Simulation summary

Calculations on HI(ads) on freestanding ML-MoS<sub>2</sub> (undissociated, 0.72 molecules/nm²) with r²SCAN+rVV10 yield a min. nonbonded d(I···S), I in adsorbate, S in surface of 3.47 Å and a largest Δd(I-H) on adsorption of 0.007 Å.